Simulation summary

Formula & Symmetry & Method & Remark & Alloy formation enthalpy from the Pmm2 parent compounds Y$_2$Sc$_3$In$_3$N$_8$ and Y$_2$Sc$_3$Al$_3$N$_8$ [meV per atom] \\
\hline
Y$_2$Sc$_3$Al$_2$InN$_8$ & Pmm2 & GGA-PBEsol & doubtful: it includes the strain energy of another functional's geometry & 12.57 \\